Formula & Symmetry & Functional & Bulk modulus [GPa] \\
\hline
ordered GeSSe$_{0.5}$Te$_{0.5}$ & P3m1 & r²SCAN+rVV10 & 38 \\
ordered Cd$_{0.4}$Zn$_{0.6}$S$_{0.4}$Te$_{0.6}$ & R3m & Stillinger-Weber (force field) & 64 \\
CsRbCaCl$_{4}$ & I4mm & PET-OMat-S (machine-learned potential) & 18 \\
Ti$_{2}$VMo$_{2}$ & R$\bar{3}$m & MACE-MPA-0 (machine-learned potential) & 158 \\
WRh & P4/mmm & PET-OMAD-S (machine-learned potential) & 274 \\
ordered Ca$_{2}$Ta$_{0.5}$Nb$_{0.5}$As$_{3}$ & C2 & PET-OMat-S (machine-learned potential) & 49 \\
PtCdAg$_{2}$ & P$\bar{6}$m2 & PBEsol & 137 \\
HfTiSi & P4/nmm & HISS & 153 \\
HfNb$_{2}$MoC$_{4}$ & P2/m & PBEsol & 311 \\
ZrAlN$_{2}$ & I4$_{1}$/amd & PBEsol & 253 \\
Mg$_{2}$SnSe$_{4}$ & I$\bar{4}$2m & PET-OMat-S (machine-learned potential) & 23 \\
ZrNbC2 & R3m & HSE06 & 262 \\
ordered Ti$_{0.8}$Zr$_{0.2}$ & I4/m & HSE06 & 110 \\
ordered Cs$_{0.5}$Rb$_{0.5}$AuH$_{3}$ & I$\bar{4}$m2 & PBEsol & 16 \\
ZrTaV4 & F-43m & PET-OMat-S (machine-learned potential) & 145 \\
Au$_{2}$Ag$_{8}$InSb & C2/m & MACE-MPA-0 (machine-learned potential) & 79 \\
Zn$_{2}$CdTe$_{3}$ & Cmc2$_{1}$ & Stillinger-Weber (force field) & 49 \\
Ca$_{2}$MgS$_{3}$ & Cc & MACE-MPA-0 (machine-learned potential) & 43 \\
Ta$_{2}$Nb & I4/mmm & HSE06 & 197 \\
MoPd3 & Pmmn & r2SCAN & 229 \\
ScZrCuZn & P4mm & MACE-MPA-0 (machine-learned potential) & 84 \\
Ba$_{2}$LaSbO$_{6}$ & C2/m & PBEsol & 126 \\
Hf$_{3}$NbCN$_{3}$ & Pm$\bar{3}$m & PBEsol & 285 \\
SrZrPbO$_{5}$ & P$\bar{1}$ & SevenNet-0 (machine-learned potential) & 76 \\